DFT results

LAK on r²SCAN geometries predicts that a Ga atom (bonded to 5 O; 3.80 Å from the defect) at interstitial H (charge -1; as a hydroxyl; nearest metals Ga at 2.4 Å, In at 2.7 Å, In at 2.9 Å, Zn at 2.9 Å and In at 3.1 Å) in non-crystalline In–Ga–Zn oxide with [In]:[Ga]:[Zn] = 2:1:1 (remark: such values missed their lab check; a learned potential made the glass; the structure isn't a minimum in HSE06; it may ionize in a larger cell; metals trap two of the electrons, and in HSE06 such forms are almost never as stable as charge +1; includes a lasting rearrangement of the glass) has a quadrupole coupling C_Q of ⁷¹Ga of 22.8 MHz.